Simulation summary

Q: What does transition-state theory on RPBE//r²SCAN+rVV10 give for the reaction Ge-H* + BCl3 → Ge-Cl* + BHCl2 (ligand's swap with surface hydrogen) on Ge(100)-(2×1), with one H on each dimer atom (1.28 nm² cell) (remark: not checked against measurements)?
A: The log10 of the gas-surface reaction rate in s⁻¹ per free site at a reactant gas pressure of 1 Torr and 100 °C is -12.0, the log10 of the gas-surface reaction rate in s⁻¹ per free site at a reactant gas pressure of 1 Torr and 200 °C is -9.2, the log10 of the gas-surface reaction rate in s⁻¹ per free site at a reactant gas pressure of 1 Torr and 300 °C is -7.3 and the log10 of the gas-surface reaction rate in s⁻¹ per free site at a reactant gas pressure of 1 Torr and 400 °C is -5.9.